Calculated properties

Task: estimate the DFT-HSE06 result for Tl2BiAsTe4 (space group P2/m).
Answer: calculated band-gap energy 0.3 eV

Q: What does r2SCAN+U give for CsFeCr₂O₈ (cesium iron chromium oxide) (space group C2/m)?
A: The calculated band-gap energy is 2.2 eV.

Task: estimate the DFT-HSE06 result for Sr₂Eu₂P₂O (space group I4/mmm).
Answer: calculated band-gap energy 0.4 eV

Task: estimate the r2SCAN+rVV10 result for K3TlBi2S6 (space group C2/m).
Answer: calculated band-gap energy 1.4 eV

Task: estimate the DFT-HSE06 result for Ta₂Se₃S (space group P-6m2).
Answer: calculated band-gap energy 0.0 eV

Task: estimate the DFT-HSE06 result for Sc2Hf3TiN6 (space group C2/m).
Answer: calculated band-gap energy 0.0 eV

Q: What does DFT-r2SCAN give for NaBi2Sb3O11 (space group Pn-3)?
A: The calculated band-gap energy is 3.3 eV.

Q: What does r2SCAN+U give for LiFeF₄ (lithium iron fluoride) (space group C2/c)?
A: The calculated band-gap energy is 4.0 eV.

Q: What does DFT-HSE06 give for Lu6WO12 (space group R-3)?
A: The calculated band-gap energy is 4.3 eV.

Task: estimate the r2SCAN+rVV10 result for NaHgAlCl₄ (sodium mercury aluminum chloride) (space group P2₁/m).
Answer: calculated band-gap energy 3.9 eV

Task: estimate the DFT-r2SCAN result for ErS₂ (erbium sulfide) (space group P2₁/c) (remark: 4f levels left out).
Answer: calculated band-gap energy 0.7 eV

Q: What does DFT-HSE06 give for Y₃AsSe₆ (space group Cmc2₁)?
A: The calculated band-gap energy is 1.6 eV.

Q: What does r2SCAN+U give for Be₂CoF₆ (beryllium cobalt fluoride) (space group C2/c)?
A: The calculated band-gap energy is 4.1 eV.

Task: estimate the DFT-HSE06 result for Mn(OH)Br (space group P63mc).
Answer: calculated band-gap energy 3.6 eV

Task: estimate the DFT-HSE06 result for Sn₅S₂Br₆ (space group C2/m).
Answer: calculated band-gap energy 2.0 eV

Task: estimate the DFT-HSE06 result for Ba₃SnO₅ (barium tin oxide) (space group I4/mcm).
Answer: calculated band-gap energy 2.9 eV

Task: estimate the DFT-HSE06 result for Rb₃AuO (rubidium gold oxide) (space group P6₃/mmc).
Answer: calculated band-gap energy 1.9 eV

Task: estimate the DFT-HSE06 result for Cs2BO3 (space group P63/mmc).
Answer: calculated band-gap energy 1.9 eV

Q: What does DFT-r2SCAN give for RbCa₂GaO₄ (rubidium calcium gallium oxide) (space group Cmcm)?
A: The calculated band-gap energy is 3.5 eV.

Q: What does r2SCAN+rVV10 give for C₈H₁₄CuN₄O₆ (space group P2₁)?
A: The calculated band-gap energy is 1.9 eV.

Q: What does DFT-r2SCAN give for Mg4PdZn (space group I422)?
A: The calculated band-gap energy is 0.0 eV.

Q: What does DFT-HSE06 give for Ag₃CuCl₈ (silver copper chloride) (space group C2/m)?
A: The calculated band-gap energy is 1.5 eV.

Task: estimate the DFT-r2SCAN result for Na3NbO4 (space group P2/c).
Answer: calculated band-gap energy 4.4 eV

Task: estimate the DFT-HSE06 result for Zn₃Mn₂Ta₄O₁₆ (zinc manganese tantalum oxide) (space group P1).
Answer: calculated band-gap energy 3.1 eV